First-principles data

We ran PBEsol on monolayer GeSe in the SnS structure (armchair-direction strain of +4%, laterally clamped, geometry optimization from a polar state) (remark: not checked against measurements) and found that its normal component of the 2D stress tensor along armchair (tension-positive convention) is 0.99 N/m and its 2D stress σ along the zigzag direction (σ > 0 for tension) is 0.83 N/m.